Computed values

Crystal & Symmetry & System & Functional & Result \\
\hline
La2Y2Sc2O9 & Cm & Ti_Y (5-fold site), 1 in 4 & r2SCAN+D3(BJ) & total magnetization of the cell 1 μ_B; maximum spin magnetic moment on a single atom 0.079 μ_B \\
MgSn4Te5 (11-20) surface & R-3m & 8.8 Å film & HSE03 & theoretical direct gap Eg,dir 1.361 eV \\
LaRh4Ge2 & P42/mnm & (001) surface, 9.7 Å film & PET-OMAD-S (machine-learned potential) & surface energy σ 1.86 J/m^2 \\
L21 ScPd2Al (110) surface & - & 11.1 Å film & DFT (PBEsol) & mean density of states in a window of roughly ±0.2 eV centred on EF 0.598 states/eV per atom \\